Computed values

Q: What does LDA give for the (11-20) surface of NaRhS2 (P-3m1) (7.2 Å film) (remark: doubtful: it includes the strain energy of another functional's geometry)?
A: The surface energy σ is 1.16 J m⁻².

Task: estimate the r2SCAN result for Ga3PAs2 (Pm).
Answer: polycrystalline shear modulus in the Voigt-Reuss-Hill approximation 51.05 GPa, E_VRH 125.6 GPa, Hill-averaged Poisson ratio 0.230, empirically estimated Vickers hardness 7.709 GPa, vL (polycrystal) 5.431 km/s and S-wave velocity of the polycrystalline material 3.216 km/s

Q: What does r2SCAN+D3(BJ)-ATM give for a neutral In-on-Al antisite in InGa3Al2P6 (C2) (36-atom cell, from the pure elements) (remark: doubtful: it includes the strain energy of another functional's geometry)?
A: The defect formation energy is 0.84 eV.

Q: What does r2SCAN+rVV10 give for the (11-20) face of NiCo2Ir (P-6m2) (film 5.2 angstroms in thickness)?
A: The electronic DOS in a window of about ±0.2 eV centered on the Fermi energy is 0.928 states/eV per atom, the degree of spin polarisation around EF is -67.30 % and the maximum local spin moment is 2.173 μB.

Q: What does PBEsol+D3(BJ) give for the (100) face of AlAg2BaSe4 (I222) (film 10.4 angstroms in thickness) (remark: doubtful: a label or description may not fit the structure that was computed)?
A: The vacuum work function is 5.53 eV.

Q: What does HSE06 give for the (100) face of Sn2ZnBeAs4 (I-4) (film 8.6 angstroms in thickness)?
A: The calculated E_gap is 1.19 eV.

Task: estimate the r2SCAN+SOC result for a Zr-on-Nb substitution (7-fold site) in Nb3B4 (C2/m) (sublattice concentration 1/15) (remark: doubtful: it includes the strain energy of another functional's geometry).
Answer: ΔE_sub 0.00 eV

Q: What does r2SCAN+D3(BJ) give for a sheet of Mo2S3Te (C2/m) (3 layers) (remark: doubtful)?
A: The E_vac − E_VBM is 4.49 eV.